β-gallia (space group C2/m), vanadium-for-Ga substitution, charge 0, spin 1, on the Ga site with 6 O at a mean 2.00 Å, about Cs symmetry, nucleus: V with 6 O at 1.95 to 2.09 Å, part of the defect and with the most spin / r²SCAN on HSE06 geometries (remark: transition-metal guests' couplings missed their lab check; the orbital term is left out, and may be large) / isotropic ⁵¹V hyperfine coupling constant: -98.5 MHz / dipolar ⁵¹V hyperfine coupling T (A∥ = a_iso + 2T): 30.5 MHz
4H-SiC (space group P63mc), vanadium (V, which isn't a vacancy) on Si's site, 4H polytype, charge 0, spin 1/2, on the quasi-cubic site of Si, about Cs symmetry, nucleus: V with 4 C at 1.95 to 1.99 Å, part of the defect and with the most spin / DD-PBE0 on HSE06 geometries (remark: transition-metal guests' couplings missed their lab check; the orbital term is left out, and may be large) / isotropic ⁵¹V hyperfine coupling constant: -61.4 MHz / dipolar ⁵¹V hyperfine coupling T (A∥ = a_iso + 2T): -89.7 MHz